Simulation summary

EAM (force field) gives TaCo2Ti in P4/mmm (remark: not the ground state) a single-crystal elastic constant C11 of 259.1 GPa, a single-crystal elastic constant C12 of 45.55 GPa, a single-crystal elastic constant C13 of 143.5 GPa, a single-crystal elastic constant C33 of 204.6 GPa and a single-crystal elastic constant C44 of 82.36 GPa.